We ran DFT-r2SCAN on calcium lanthanum indium oxide (Ca2LaInO) (P4/mmm, tetragonal) and found that its solar absorptance αs (opaque) is 55 %, its T_vis of a 10 nm film is 32 %, its hyperbolic bandwidth is 0.00 eV and its mean ε2 over 800–2500 nm (interband only, no Drude term) is 16.

When Sr3In2Ge4 (C2/m) is calculated with DFT-r2SCAN, the solar absorptance αs (opaque) is 51 %, the T_vis of a 10 nm film is 20 %, the hyperbolic bandwidth is 0.00 eV and the mean ε2 over 800–2500 nm (interband only, no Drude term) is 13.

When lanthanum zinc germanide (La2Zn6Ge3) (P-62m, hexagonal) is calculated with DFT-r2SCAN, the solar absorptance αs (opaque) is 42 %, the T_vis of a 10 nm film is 11 %, the hyperbolic bandwidth is 0.00 eV and the mean ε2 over 800–2500 nm (interband only, no Drude term) is 24.

When ordered Ba0.5Sr0.5Sn2 (P2/m, monoclinic) is calculated with DFT-r2SCAN, the solar absorptance αs (opaque) is 53 %, the T_vis of a 10 nm film is 19 %, the hyperbolic bandwidth is 0.00 eV and the mean ε2 over 800–2500 nm (interband only, no Drude term) is 11.

When AuGeTe (P1, triclinic) is calculated with r2SCAN+rVV10, the solar absorptance αs (opaque) is 52 %, the T_vis of a 10 nm film is 22 %, the hyperbolic bandwidth is 0.00 eV and the mean ε2 over 800–2500 nm (interband only, no Drude term) is 14.

We ran DFT-r2SCAN on yttrium magnesium tin nitride (YMg2SnN) (P4/mmm, tetragonal) and found that its solar absorptance αs (opaque) is 56 %, its T_vis of a 10 nm film is 26 %, its hyperbolic bandwidth is 0.00 eV and its mean ε2 over 800–2500 nm (interband only, no Drude term) is 12.

When LiEuAsS3 (P21/c, monoclinic) is calculated with DFT-r2SCAN, the solar absorptance αs (opaque) is 78 %, the T_vis of a 10 nm film is 81 %, the hyperbolic bandwidth is 0.00 eV and the mean ε2 over 800–2500 nm (interband only, no Drude term) is 3.3.

When strontium iron titanium oxide (Sr3Fe2TiO9) (P-3m1, trigonal) is calculated with r2SCAN+U, the solar absorptance αs (opaque) is 72 %, the T_vis of a 10 nm film is 75 %, the hyperbolic bandwidth is 0.00 eV and the mean ε2 over 800–2500 nm (interband only, no Drude term) is 8.6.

When HgGeSb2 (I-42d, tetragonal) is calculated with r2SCAN+rVV10, the solar absorptance αs (opaque) is 53 %, the T_vis of a 10 nm film is 28 %, the hyperbolic bandwidth is 0.00 eV and the mean ε2 over 800–2500 nm (interband only, no Drude term) is 19.

We ran DFT-r2SCAN on ScMn2CP (Cmcm, orthorhombic) and found that its solar absorptance αs (opaque) is 47 %, its T_vis of a 10 nm film is 27 %, its hyperbolic bandwidth is 0.00 eV and its mean ε2 over 800–2500 nm (interband only, no Drude term) is 38.

We ran r2SCAN+rVV10 on barium magnesium bismuth antimonide (Ba3Mg2Bi2Sb2) (C2/m, monoclinic) and found that its solar absorptance αs (opaque) is 64 %, its T_vis of a 10 nm film is 36 %, its hyperbolic bandwidth is 0.00 eV and its mean ε2 over 800–2500 nm (interband only, no Drude term) is 1.4.

When ordered SnTe0.5S0.5 (R-3m, rhombohedral) is calculated with r2SCAN+rVV10, the solar absorptance αs (opaque) is 38 %, the T_vis of a 10 nm film is 10 %, the hyperbolic bandwidth is 0.00 eV and the mean ε2 over 800–2500 nm (interband only, no Drude term) is 23.

We ran DFT-r2SCAN on Ba2ZrVS6 (Fm-3m) and found that its solar absorptance αs (opaque) is 69 %, its T_vis of a 10 nm film is 50 % and its mean ε2 over 800–2500 nm (interband only, no Drude term) is 6.7.

We ran r2SCAN+rVV10 on bismuth sulfide (Bi8S3) (R-3m, rhombohedral) and found that its solar absorptance αs (opaque) is 47 %, its T_vis of a 10 nm film is 15 %, its hyperbolic bandwidth is 0.00 eV and its mean ε2 over 800–2500 nm (interband only, no Drude term) is 24.

We ran r2SCAN+rVV10 on platinum titanium selenide (PtTi2Se6) (C2/m, monoclinic) and found that its solar absorptance αs (opaque) is 60 %, its T_vis of a 10 nm film is 40 %, its hyperbolic bandwidth is 0.00 eV and its mean ε2 over 800–2500 nm (interband only, no Drude term) is 13.

We ran r2SCAN+rVV10 on GeTeSe (P21/m, monoclinic) and found that its solar absorptance αs (opaque) is 51 %, its T_vis of a 10 nm film is 27 %, its hyperbolic bandwidth is 0.00 eV and its mean ε2 over 800–2500 nm (interband only, no Drude term) is 25.

We ran r2SCAN+rVV10 on Au2InAlSe4 (I-4) and found that its solar absorptance αs (opaque) is 70 %, its T_vis of a 10 nm film is 49 %, its hyperbolic bandwidth is 0.00 eV and its mean ε2 over 800–2500 nm (interband only, no Drude term) is 2.8.

We ran r2SCAN+rVV10 on NaAuSnTe2 (P2/c) and found that its solar absorptance αs (opaque) is 60 %, its T_vis of a 10 nm film is 32 %, its hyperbolic bandwidth is 0.00 eV and its mean ε2 over 800–2500 nm (interband only, no Drude term) is 5.7.

When CaLaAuSn intermetallic (F-43m, cubic) is calculated with DFT-r2SCAN, the solar absorptance αs (opaque) is 43 %, the T_vis of a 10 nm film is 22 % and the mean ε2 over 800–2500 nm (interband only, no Drude term) is 40.

We ran DFT-r2SCAN on neodymium manganese germanide (NdMnGe) (P4/nmm, tetragonal) and found that its solar absorptance αs (opaque) is 50 %, its T_vis of a 10 nm film is 25 %, its hyperbolic bandwidth is 0.00 eV and its mean ε2 over 800–2500 nm (interband only, no Drude term) is 22.

We ran DFT-r2SCAN on Ag2Se (disilver selenide) (P212121, orthorhombic) and found that its solar absorptance αs (opaque) is 64 %, its T_vis of a 10 nm film is 34 %, its hyperbolic bandwidth is 0.00 eV and its mean ε2 over 800–2500 nm (interband only, no Drude term) is 3.7.

When zirconium tantalum sulfide (ZrTa4S8) (P63/mmc, hexagonal) is calculated with DFT-r2SCAN, the solar absorptance αs (opaque) is 62 %, the T_vis of a 10 nm film is 40 %, the hyperbolic bandwidth is 0.00 eV and the mean ε2 over 800–2500 nm (interband only, no Drude term) is 7.7.

We ran DFT-r2SCAN on palladium platinum selenide (PdPtSe2) (P-4m2, tetragonal) and found that its solar absorptance αs (opaque) is 58 %, its T_vis of a 10 nm film is 27 %, its hyperbolic bandwidth is 0.00 eV and its mean ε2 over 800–2500 nm (interband only, no Drude term) is 4.7.

We ran DFT-r2SCAN on Ag5Se2F (Cm) and found that its solar absorptance αs (opaque) is 66 %, its T_vis of a 10 nm film is 45 %, its hyperbolic bandwidth is 0.00 eV and its mean ε2 over 800–2500 nm (interband only, no Drude term) is 8.3.